- isolated Bi adatom on clean β-Mo2N(001): RPBE (remark: the same calculation in r2SCAN+rVV10 missed its lab check on barriers) minimum activation energy for surface diffusion by hopping 1.396 eV
- aqueous conversion of [Sc(C6H5O7)(H2O)4] (distorted pentagonal bipyramidal, singlet, ligand bound by 1 alcohol O and 2 carboxyl O, protonated at carboxyl O) to [Sc(C6H5O7)(H2O)3] (octahedral, singlet, ligand bound by 1 alcohol O and 2 carboxyl O, protonated at carboxyl O), balanced by liquid water; ligand, in any protonation state: citrate: PBE0-D3(BJ)/SMD//B3LYP-D4 with no outer waters (remark: not checked against measurements) ΔG°(25 °C) -4.6 kJ mol⁻¹
- α-alumina, Zn on the Al site neighboring Zr on the Al site (Zn_{Al}–Zr_{Al}), ground-state configuration in each charge state: DD-r2SCAN (remark: not checked against measurements) charge-state +1 relaxation volume, Fermi level pinned to the valence band edge 16.2 Å3, ΔV_rel (q = +1, EF = EC) 24.3 Å3
- ZrO2:(Sc,Mo) in the polar Pca2₁ phase, on 6.25% and 3.12% of cation sites respectively, stress-free, one Zr29Sc2MoO64 SQS, most favourable unconstrained ferroelectric reversal path identified in a cell of 32 f.u.: r2SCAN+rVV10 transition-state volume per cation 33.99 Å3, calculated bandgap (at the transition state) 2.67 eV
- amorphous ternary oxide containing gallium and zinc in a mole ratio of 2 to 1, O atom (bonded to 3 Ga and 1 Zn; to 2 Ga and 1 Zn without the defect; 3.73 Å from the defect) at interstitial H (charge -1; as a hydroxyl; nearest metals Ga at 2.4 Å, Zn at 2.5 Å, Zn at 2.6 Å, Zn at 2.6 Å and Ga at 2.7 Å): LAK on r2SCAN geometries (remark: such values missed their lab check; a learned potential made the glass; metals trap two of the electrons; includes a lasting rearrangement of the glass) oxygen-17 quadrupolar coupling C_Q 3.14 MHz
- wurtzite GaN (space group P63mc), Pd on Ga's site, charge 0, spin 3/2, about C3v symmetry: DD-PBE0 on HSE06 geometries net spin magnetization summed over all Ga sites 0.08 electrons, net spin magnetization summed over all N sites 1.51 electrons, net spin magnetization summed over all Pd sites 1.42 electrons
- polar Pca2₁ HfO2 containing In on 6.25% of cation sites together with compensating O-site vacancies on 1.56% of O sites, in-plane cell vectors of the polar phase's (111) plane scaled by 0% biaxial strain, own orientation of lowest energy, one special quasi-random Hf30In2O63 cell: DFT (PBEsol) (remark: not checked against measurements) energy relative to the polar orthorhombic Pca2_1 film 0.0 meV per formula unit
- AlN (aluminum nitride), Mg on the Al site neighboring Mg on the Al site (Mg_{Al}–Mg_{Al}), charge -1, spin 1/2, about Cs symmetry, nucleus: Al with 4 N at 1.86 to 1.89 Å, 1.86 Å from the atom with the most spin, mean of 2 alike: PBEsol on HSE06 geometries (remark: the isotropic part lacks core polarization) ²⁷Al isotropic hyperfine coupling constant -18.5 MHz, axial part b of the aluminum-27 hyperfine interaction (A∥ = A_iso + 2b) 0.52 MHz
- amorphous ternary oxide containing indium and gallium in a mole ratio of 1 to 5, Ga atom (bonded to 5 O; 3.78 Å from the defect) at an O vacancy holding one H (charge -1; as H on metal; the missing O was bonded to 3 Ga; nearest metals Ga at 1.8 Å, Ga at 1.8 Å, Ga at 2.6 Å, Ga at 3.4 Å and Ga at 3.5 Å): HSE06 on r2SCAN geometries (remark: such values missed their lab check; a learned potential made the glass; metals trap two of the electrons, and in HSE06 such forms are almost never as stable as charge +1; includes a lasting rearrangement of the glass) gallium-71 quadrupolar coupling C_Q -17.2 MHz
- otherwise clean Si(001)-2×1, reaction I* + H* → HI(g) (recombinative desorption) at facing atoms of two dimer rows (Si-I and Ge-H), 2.36 nm² cell: r2SCAN+rVV10 (remark: this method missed its lab check on barriers; a state with two lone dangling bonds may have a lower, spin-polarized form; no saddle was found) activation energy 2.40 eV
- monoclinic zirconia, Mn on the Zr site (Mn_{Zr}), charge 0, spin 3/2, about C1 symmetry, nucleus: O with 1 Mn at 1.85 Å and 2 Zr at 2.10 Å, 1.85 Å from the atom with the most spin: PBEsol on HSE06 geometries a_iso(¹⁷O) -0.33 MHz, uniaxial hyperfine constant b of the oxygen-17 nucleus (A∥ = a + 2b) 4.08 MHz, eQV_zz/h at the ¹⁷O nucleus -4.38 MHz, Voronoi atomic spin population ρ 0.017 electrons
- sinoite (disilicon dinitride oxide), Al on the Si site neighboring P on the Si site (Al_{Si}–P_{Si}), charge 0, atom: O with 1 P at 1.52 Å and 1 Al at 1.77 Å, 1.5 Å from the defect: PBEsol ΔSCF on r2SCAN geometries (remark: such values missed their lab check) change in oxygen 1s binding energy from its perfect-crystal value 0.35 eV
- additional NH on Rh(211) already covered with 9.4 NH/nm², in-plane cell area 1.07 nm²: rev-vdW-DF2 nearest surface Rh distance from adsorbate N 1.94 Å, N–H bond length in the adsorbate 1.04 Å
- a free-standing (011) film of 8 cation layers cut from polar orthorhombic (Pca21) HfO2, polar axis c, with 1 × (3 O replaced by 2 N) on each face per 37 Å² cell: r2SCAN+rVV10 (remark: not checked against measurements; the k-mesh can miss a band edge) χ (bulk CBM, P⁺ surface) 1.49 eV, depth of the bulk conduction band minimum below the vacuum level of the negative polar face 2.18 eV
- Gd–Ge co-doped polar o-phase Hf0.5Zr0.5O2 (Pca2_1) with Gd on 6.25% and Ge on 3.12% of cation sites, compensated by vacancies on 1.56% of O sites, no applied stress, random alloy modelled by one Zr15Hf14Gd2GeO63 SQS, single-domain, axis convention: 1 the longest axis, 3 parallel to P on the fluorite-referenced branch: r2SCAN+rVV10 (remark: functionals disagree widely) clamped-ion term e33^(0) 0.58 C/m², ion-relaxation contribution to e33 -1.73 C/m²
- amorphous Al3O3N network, reaction Al-O + NH3 → Al-NH2 + H-O of one molecule with one Al-O bond, at one 1.78 Å bond picked for a low transition state and for a low product, with the attacked Al bonded to 4 O and 1 N, and the leaving O to 3 Al at angles of 131° and 134° to the bond: PBE0-D3(BJ) on r2SCAN+rVV10 geometries (remark: a learned potential made the glass) calculated HOMO–LUMO gap at Γ of the initial molecule-free cell 5.47 eV, calculated Γ-point band gap of the supercell in the pre-reaction complex 5.54 eV
- clean (111) surface of platinum, C atom (bonded to 2 H, O and C) of intact adsorbed EtOH, 0.94 nm⁻² coverage: RPBE ΔSCF on r2SCAN+rVV10 geometries EB(C 1s) (EF = 0, calibrated to one experimental line) 285.73 eV
- Ti (titanium) (space group P63/mmc, hexagonal), vacancy-mediated migration of Cd, on the Ti sublattice, in a pair with one Ti vacancy: PBEsol on r2SCAN geometries (remark: the same calculation in r2SCAN missed its lab check on differences between solutes; a structure wasn't relaxed in its final electronic state) intrinsic diffusion activation energy (equilibrium vacancies) 2.65 eV, activation energy for diffusion with a frozen-in vacancy concentration 0.44 eV
- 4H-silicon carbide, S on the C site neighboring a C interstitial (S_{C}–C_{i}), C(h) site, total magnetization 1 μ_B (q = +1) and 0 μ_B (q = 0), metastable structure at q = 0: hybrid DFT (HSE06) (remark: such barriers missed their lab check, and real ones can be far lower) classical electron trapping barrier from configuration-coordinate potential energy curves, defect charge +1 before capture 1.59 eV, Marcus activation energy for electron capture by the defect in charge state +1 0.42 eV, Marcus hole-capture barrier, q = 0 0.59 eV
- initially clean monoclinic WO3(001) with 1.8 O per nm² each replaced by 2 Cl, surface area of 1.08 nm² per cell: HSE06//r2SCAN+rVV10 vacuum level shift relative to the unmodified surface, referenced to the electrostatic potential deep in the slab 0.39 eV
- gas-phase ligand exchange Mo(CH2CHCH2)Cp(CO)2 + TiCl4 → MoCpCl(CO)2 + Ti(CH2CHCH2)Cl3: ωB97M-V//ωB97X-D3(BJ) Eckart κ(T) for the highest transition state at T = 100 °C 1, Eckart κ(T) for the highest transition state at T = 200 °C 1, Eckart κ(T) for the highest transition state at T = 300 °C 1, Eckart κ(T) for the highest transition state at T = 400 °C 1
- InP (indium phosphide), C on the P site neighboring O on the P site (C_{P}–O_{P}), charge 0, Cs symmetry, local vibrational mode: the highest of 6, mainly a stretch of In-C: HSE06 at r2SCAN's lattice (remark: the structure may be metastable in r2SCAN) harmonic wavenumber for a supercell of 64 lattice sites with single-k-point sampling 585 1/cm
- Si (silicon), Au at a substitutional site neighboring interstitial Cr (Au_{Si}–Cr_{i}), charge +1, spin 1, about C3v symmetry, nucleus: Si with 4 Si at 2.36 Å, 6.1 Å from the atom with the most spin, mean of 6 alike: r2SCAN on HSE06 geometries (remark: may be spin-contaminated; the isotropic part lacks core polarization) ²⁹Si a_iso 8.54 MHz, ²⁹Si anisotropic HFCC A_aniso (A∥ = A_iso + 2A_aniso) 1.59 MHz
- additional Br atom in a-TaN, in one cell, at the highest saddle of the easiest endless path, with nearby atoms Ta 2.44, Ta 2.52, Ta 2.57, N 2.63, N 2.63, N 2.67, N 2.73, N 2.74, Ta 2.93, Ta 3.04 Å away, without zero-point energy: PBEsol on rescaled r2SCAN geometries (remark: not checked against measurements; a site's energy may be too low, if the glass itself settled; a most stable site has a host atom moved to another place, and a lower one may have been missed; for H in metallic glasses such barriers are mostly above the measured ones; a learned potential made the glass) diffusion energy barrier 5.44 eV